Computed values

GGA-PBEsol predicts that Cu₃NiCo in Cm (sheared by +1.8% between the [001] and [010] axes) has a net magnetization of 0.42 Bohr magnetons per atom.